Within r²SCAN, a (100)-oriented surface of tetragonal Co₂NiSi₆ (space group I4/mmm, tetragonal) (5.7 Å thick) (remark: doubtful: it includes the strain energy of another functional's geometry) is found to have a surface energy σ of 1.9 J/m2.
The (100) surface of Si3C2Ge (space group I-4m2) (9.8 Å film) was studied in GGA-PBEsol, where its surface energy σ equals 1.2 J/m2.
The (10-10) surface of ZrN (space group P63/mmc) (8.3 Å film) was studied in rev-vdW-DF2 (remark: doubtful: it includes the strain energy of another functional's geometry), where its surface energy σ equals 2.4 J/m2.
The (010) surface of SnGeO4 (space group Cmmm) (6.6 Å film) was studied in RPBE (remark: doubtful: it includes the strain energy of another functional's geometry), where its surface energy σ equals 0.6 J/m2.